First-principles data

| Compound | Symmetry | Case | Theory | Remark | Result | lab value |
|---|---|---|---|---|---|---|
| Fe | Fm-3m | - | LDA | doubtful | elastic stiffness c44 282.2 GPa; isotropic Poisson ratio (VRH) 0.259; longitudinal wave speed c_L in a polycrystal 8.031 km/s; aggregate shear-wave velocity V_S 4.581 km/s; Debye temperature from elastic constants 711.9 K | Fe (Im-3m): Poisson's ratio 0.293 (293 K, soft), longitudinal speed of sound 5960 m/s, transverse speed of sound 3.23 km/s (polycrystal, 293 K); Fe (α, Im-3m): Debye temperature 467 K (bulk) |
| N2PbZn2 | P-3m1 | - | PET-OMAD-S (machine-learned potential) | - | elastic stiffness c44 53.04 GPa; isotropic Poisson ratio (VRH) 0.309; longitudinal wave speed c_L in a polycrystal 4.523 km/s; aggregate shear-wave velocity V_S 2.378 km/s; Debye temperature from elastic constants 331.5 K | - |
| RuTeTi | F-43m | on the lattice of TiFeTe | PBE | - | elastic stiffness c44 66.99 GPa; isotropic Poisson ratio (VRH) 0.378; longitudinal wave speed c_L in a polycrystal 6.173 km/s; aggregate shear-wave velocity V_S 2.731 km/s; Debye temperature from elastic constants 357.3 K | - |
| defect chalcopyrite CdGa2S4 | I-4 | - | MACE-MPA-0 (machine-learned potential) | - | elastic stiffness c44 32.42 GPa; isotropic Poisson ratio (VRH) 0.260; longitudinal wave speed c_L in a polycrystal 4.269 km/s; aggregate shear-wave velocity V_S 2.430 km/s; Debye temperature from elastic constants 280.4 K | CdGa2S4 (phase not stated): Debye temperature 394 K (100 K, calorimetric, effective value from heat capacity at the stated temperature) |
| tetragonal GeO2 | - | - | rigid-ion Morse (force field) | - | elastic stiffness c44 168.9 GPa; isotropic Poisson ratio (VRH) 0.256; longitudinal wave speed c_L in a polycrystal 9.014 km/s; aggregate shear-wave velocity V_S 5.164 km/s; Debye temperature from elastic constants 809.2 K | C44 161.5 GPa (rutile structure, 298 K), Poisson's ratio 0.26 (tetragonal, isotropic average), longitudinal speed of sound 8.56 km/s (rutile, 293 K, Hill average of single-crystal elastic constants, ultrasonic pulse), transverse speed of sound 4.9 km/s (rutile, 298 K), Debye temperature 773.3 K (rutile, 293 K, from elastic constants, Hill average of single-crystal elastic constants, ultrasonic pulse) |
| Fe2PtNi9 | P4/mmm | - | MACE-MPA-0 (machine-learned potential) | - | elastic stiffness c44 128.0 GPa; isotropic Poisson ratio (VRH) 0.301; longitudinal wave speed c_L in a polycrystal 5.841 km/s; aggregate shear-wave velocity V_S 3.116 km/s; Debye temperature from elastic constants 458.7 K | - |
| NiPtSi4 | R-3m | - | PET-OMat-S (machine-learned potential) | - | elastic stiffness c44 19.25 GPa; isotropic Poisson ratio (VRH) 0.431; longitudinal wave speed c_L in a polycrystal 4.902 km/s; aggregate shear-wave velocity V_S 1.710 km/s; Debye temperature from elastic constants 235.0 K | - |
| K2TaNbS6 | P4/mmm | - | LDA | - | elastic stiffness c44 30.81 GPa; isotropic Poisson ratio (VRH) 0.294; longitudinal wave speed c_L in a polycrystal 6.048 km/s; aggregate shear-wave velocity V_S 3.268 km/s; Debye temperature from elastic constants 388.9 K | - |
| BaNbO2S | P4/mmm | - | MACE-MPA-0 (machine-learned potential) | - | elastic stiffness c44 31.00 GPa; isotropic Poisson ratio (VRH) 0.296; longitudinal wave speed c_L in a polycrystal 5.781 km/s; aggregate shear-wave velocity V_S 3.114 km/s; Debye temperature from elastic constants 399.3 K | - |
| MoN2Nb | P-3m1 | - | MACE-MPA-0 (machine-learned potential) | - | elastic stiffness c44 157.6 GPa | - |
| AlGa2N3 | P3m1 | - | PET-OMat-S (machine-learned potential) | - | elastic stiffness c44 97.88 GPa | - |
| K2La2O10Si3 | I4/mmm | - | MACE-MPA-0 (machine-learned potential) | - | elastic stiffness c44 55.06 GPa; isotropic Poisson ratio (VRH) 0.245; longitudinal wave speed c_L in a polycrystal 6.655 km/s; aggregate shear-wave velocity V_S 3.869 km/s; Debye temperature from elastic constants 559.0 K | - |